Cs$_2$H$_2$Te [C2/c] | evGW0@r2SCAN | calculated smallest direct gap 4.751 eV
C2H7N3O2 [P-1], at 4 GPa | r2SCAN+rVV10 | calculated smallest direct gap 3.819 eV
HgMg$_3$S$_4$ [R3m] | HSE06 hybrid DFT | calculated smallest direct gap 2.273 eV | hole mass (harmonic mean over directions) 0.496 m_e
cubic perovskite KNbO$_3$, under uniaxial strain of +2% in the [001] direction | rSCAN | calculated smallest direct gap 2.574 eV
Na$_3$PTe$_4$ [Pmn2$_1$] | HSE06 hybrid DFT | calculated smallest direct gap 1.802 eV
monoclinic Fe₂TeSeS₂ [#6], biaxially strained by +3% in the (100) plane, cell otherwise fixed | HSE06 hybrid DFT | calculated smallest direct gap 0.577 eV
Pb$_2$Ga$_2$O$_5$ [Immm], keeping the Pb$_2$Al$_2$O$_5$ lattice | HSE06 hybrid DFT | calculated smallest direct gap 3.145 eV
CO$_2$ [Pbcn], at 2 GPa | HSE06+D3 | calculated smallest direct gap 8.482 eV